Calculations on the (001) SmAsS surface (Pnma, no. 62) (SmS termination above As) with r²SCAN yield a shift of the outer S atoms toward the vacuum, relative to the slab midplane of 0.01 Å and a shift of the outer Sm atoms toward the vacuum, relative to the slab midplane of -0.23 Å.
With r²SCAN, we obtain for the (010) V8GaC4 surface (C2/m, no. 12) (V8GaC4 termination above V8GaC4) a shift of the outer Ga atoms toward the vacuum, relative to the slab midplane of -0.38 Å and a shift of the outer C atoms toward the vacuum, relative to the slab midplane of 0.08 Å.
With r2SCAN+U, we obtain for the (100) Co4B6O13 surface (I-43m, no. 217) (a half-occupied layer of B termination above 2 Co) a shift of the outer B atoms toward the vacuum, relative to the slab midplane of 0.20 Å.
With r2SCAN+U, we obtain for the (11-1) Ge2MoO6 surface (C2/c, no. 15) (O termination above Ge) a shift of the outer O atoms toward the vacuum, relative to the slab midplane of 0.03 Å.
Calculations on the (10-10) surface of CoBr2 (P-3m1) (ending in Br over Co) with r2SCAN+U+rVV10 yield a shift of the outer Br atoms toward the vacuum, relative to the slab midplane of 0.21 Å.
With r²SCAN, we obtain for the (100) BaMg3Ge2 surface (C2/m, no. 12) (Mg termination above Ge, Mg and Ba) a shift of the outer Mg atoms toward the vacuum, relative to the slab midplane of 0.10 Å.
Calculations on the (001) V2C surface (Pnma, no. 62) (V termination above a half-occupied layer of V and C) with r²SCAN yield a shift of the outer V atoms toward the vacuum, relative to the slab midplane of -0.16 Å.
Calculations on the (001) trirutile V2WO6 surface (VO2 termination above WO2) with r2SCAN+U yield a shift of the outer O atoms toward the vacuum, relative to the slab midplane of -0.03 Å and a shift of the outer V atoms toward the vacuum, relative to the slab midplane of -0.23 Å.
With r²SCAN, we obtain for the (10-12) CaZn2As2 surface (P-3m1, no. 164) (a half-occupied layer of Ca termination above Zn) a shift of the outer Ca atoms toward the vacuum, relative to the slab midplane of -0.19 Å.
Calculations on the (100) Tutton salt Rb2Ni(SeO4)2·6H2O surface (O termination above O and RbH3) with r2SCAN+U yield a shift of the outer O atoms toward the vacuum, relative to the slab midplane of -0.11 Å.
With r²SCAN, we obtain for the (201) Sc3Se2S2 surface (C2/m, no. 12) (Se termination above Sc) a shift of the outer Se atoms toward the vacuum, relative to the slab midplane of 0.02 Å.
With r2SCAN+rVV10, we obtain for the (110) Ba(OH)2·H2O surface (Pmc21, no. 26) (O (out of OH) termination above H (out of OH) and BaH) a shift of the outer O atoms toward the vacuum, relative to the slab midplane of -0.19 Å.
With r2SCAN+rVV10, we obtain for the (10-11) rhombohedral AgSbTe2 surface (a half-occupied layer of Sb termination above Te) a shift of the outer Sb atoms toward the vacuum, relative to the slab midplane of -0.24 Å.
Calculations on the (101) TaAgAu surface (P4/nmm, no. 129) (a half-occupied layer of Au termination above TaAg) with r²SCAN yield a shift of the outer Au atoms toward the vacuum, relative to the slab midplane of 0.01 Å.
With r²SCAN, we obtain for the (10-10) La3BeInS7 surface (P63, no. 173) (a half-occupied layer of In termination above S) a shift of the outer In atoms toward the vacuum, relative to the slab midplane of -0.47 Å.
With r2SCAN+rVV10, we obtain for the (0001) 1T-SiTe2 surface (P-3m1, no. 164) (Te termination above Si) a shift of the outer Te atoms toward the vacuum, relative to the slab midplane of 0.04 Å.
Calculations on the (001) surface of Sc4BiS2 (Cmcm) (ending in half a plane of ScBi over Sc) with r²SCAN yield a shift of the outer Sc atoms toward the vacuum, relative to the slab midplane of -0.10 Å and a shift of the outer Bi atoms toward the vacuum, relative to the slab midplane of -0.13 Å.
With r²SCAN, we obtain for the (001) face of pekovite (SrSi2B2O8) (2 Si termination above 3 O) a shift of the outer Si atoms toward the vacuum, relative to the slab midplane of -0.92 Å.
With r²SCAN, we obtain for the (211) CeCd surface (P4/mmm, no. 123) (CeCd termination above CeCd) a shift of the outer Cd atoms toward the vacuum, relative to the slab midplane of -0.25 Å and a shift of the outer Ce atoms toward the vacuum, relative to the slab midplane of -0.18 Å.
Calculations on the (001) Ca3Au2Ga4 surface (C2/m, no. 12) (CaGa termination above Au) with r²SCAN yield a shift of the outer Ca atoms toward the vacuum, relative to the slab midplane of 0.08 Å and a shift of the outer Ga atoms toward the vacuum, relative to the slab midplane of -0.08 Å.
Calculations on the (100) La2TiVN5 surface (Cmc21, no. 36) (La2TiVN5 termination above La2TiVN5) with r²SCAN yield a shift of the outer La atoms toward the vacuum, relative to the slab midplane of -0.05 Å, a shift of the outer Ti atoms toward the vacuum, relative to the slab midplane of -0.59 Å and a shift of the outer V atoms toward the vacuum, relative to the slab midplane of -0.05 Å.
With r²SCAN, we obtain for the (100) B2 YRh surface (Pm-3m, no. 221) (a half-occupied layer of Rh termination above Y) a shift of the outer Rh atoms toward the vacuum, relative to the slab midplane of -0.49 Å.
With r²SCAN, we obtain for the (10-14) Zr2InN surface (R-3m, no. 166) (Zr termination above InN) a shift of the outer Zr atoms toward the vacuum, relative to the slab midplane of -0.13 Å.
With r2SCAN+rVV10, we obtain for the (010) Na3GeTe3 surface (P21/c, no. 14) (Na termination above Te) a shift of the outer Na atoms toward the vacuum, relative to the slab midplane of -0.49 Å.